| compound | symmetry | system | theory | remark | result |
|---|---|---|---|---|---|
| MnFeAl2 | Fm-3m | - | rev-vdW-DF2+SOC | - | density of states N(E) averaged over approximately EF ± 0.2 eV 1.183 states/eV per atom; highest spin moment of any atom 2.063 μB; maximum on-site orbital magnetic moment (absolute value) 0.059 μB |
| RhSn(11-20) | P6_3/mmc | d_slab = 7.8 Å | r2SCAN | - | density of states N(E) averaged over approximately EF ± 0.2 eV 0.355 states/eV per atom |
| La2Pd2SiAs(11-20) | P-6m2 | d_slab = 10.7 Å | HSE06 | - | density of states N(E) averaged over approximately EF ± 0.2 eV 0.519 states/eV per atom |
| TaNb10 | C2/m | (100) surface, 16.2 Å film | HSE12s | - | density of states N(E) averaged over approximately EF ± 0.2 eV 1.158 states/eV per atom |
| Fe4Al3 | - | slab cut parallel to the (001) plane, film thickness ~10 Å, {100}-oriented with respect to the parent cubic axes, Si in place of the outermost Al | HISS | - | density of states N(E) averaged over approximately EF ± 0.2 eV 0.219 states/eV per atom; spin polarisation of the electronic states near the Fermi level 45.98 %; highest spin moment of any atom 2.958 μB |
| HfZrAsP(11-20) | R3m | d_slab = 5.5 Å | LDA | - | density of states N(E) averaged over approximately EF ± 0.2 eV 0.510 states/eV per atom |
| Nb5AlSn2(101) | I4/mcm | d_slab = 11.6 Å | HISS | - | density of states N(E) averaged over approximately EF ± 0.2 eV 0.476 states/eV per atom |
| Zr4PtCu | I422 | - | r2SCAN | - | density of states N(E) averaged over approximately EF ± 0.2 eV 0.984 states/eV per atom |
| V2RhGa | I4/mmm | - | HSE06 | - | density of states N(E) averaged over approximately EF ± 0.2 eV 0.336 states/eV per atom |
| LaYIrGa | - | slab cut parallel to the (010) plane, ca. 10 Å thick, in the ordered crystal's own setting, outermost Ga sites occupied by Sn | PBEsol | - | density of states N(E) averaged over approximately EF ± 0.2 eV 0.810 states/eV per atom |
| VMo6(0001) | R-3m | d_slab = 12.6 Å | r2SCAN | - | density of states N(E) averaged over approximately EF ± 0.2 eV 0.808 states/eV per atom |
| NbCrN(110) | P4/nmm | d_slab = 4.2 Å | HSE06 | - | density of states N(E) averaged over approximately EF ± 0.2 eV 0.367 states/eV per atom |
| NbMoS4 | Pmmn | freestanding sheet, 2-layer | rev-vdW-DF2 | - | density of states N(E) averaged over approximately EF ± 0.2 eV 0.531 states/eV per atom |
| Mo2CoNiSi2 | R3m | (11-20) surface, 5.8 Å film | HSE06 | - | density of states N(E) averaged over approximately EF ± 0.2 eV 0.463 states/eV per atom |
| Ti2Ni(110) | I4/mmm | d_slab = 12.6 Å | LDA | - | density of states N(E) averaged over approximately EF ± 0.2 eV 1.091 states/eV per atom |
| Pd7Cu4Ga(10-10) | P-3m1 | d_slab = 11.0 Å | HISS | - | density of states N(E) averaged over approximately EF ± 0.2 eV 0.251 states/eV per atom |
| YPtAg2(100) | I4/mmm | d_slab = 4.0 Å | r2SCAN+SOC | - | density of states N(E) averaged over approximately EF ± 0.2 eV 0.620 states/eV per atom |
| Ti2WGe2 | P4/mbm | - | HSE06 | - | density of states N(E) averaged over approximately EF ± 0.2 eV 0.266 states/eV per atom |
| LaPdSn2(001) | Cmcm | d_slab = 9.3 Å | PBEsol | - | density of states N(E) averaged over approximately EF ± 0.2 eV 0.570 states/eV per atom |
| CeOs2Si2(100) | I4/mmm | d_slab = 6.2 Å | PBEsol+SOC | - | density of states N(E) averaged over approximately EF ± 0.2 eV 2.324 states/eV per atom |
| CoPtNi2(100) | I-4m2 | d_slab = 3.6 Å | PBEsol | - | density of states N(E) averaged over approximately EF ± 0.2 eV 1.482 states/eV per atom; spin polarisation of the electronic states near the Fermi level -74.33 %; highest spin moment of any atom 2.006 μB |
| TaIr8(100) | I4/mmm | d_slab = 8.2 Å | MS-PBEl | - | density of states N(E) averaged over approximately EF ± 0.2 eV 1.185 states/eV per atom |
| Mg5In2Sn2(001) | C2/m | d_slab = 6.2 Å | PBEsol | doubtful | density of states N(E) averaged over approximately EF ± 0.2 eV 0.476 states/eV per atom |
| MgZrPd2 | P4/mmm | (110) surface, 9.1 Å film | r2SCAN | - | density of states N(E) averaged over approximately EF ± 0.2 eV 0.572 states/eV per atom |